{"compound": "Co (cobalt metal)", "space_group": "P63/mmc", "system": "interstitial He atom at a prismatic edge dislocation with b = 1/3⟨11-20⟩, b = 1/3⟨11-20⟩, line direction [0001], slip plane (1-100), one defect per 8.2 Å of dislocation line", "method": "RPBE", "distance from He to its nearest atom (at the core) [Å]": 2.11, "Hirshfeld moment of He (at the core) [μB]": 0.01, "distance of its best site from the core's centre [Å]": 2.0, "excess Voronoi volume of its best site in the clean core [%]": 8.6}